DFT results

Ga4NPSb2 [R3m] / revTPSS (remark: doubtful: it includes the strain energy of another functional's geometry) / ΔHf 0.07 eV atom⁻¹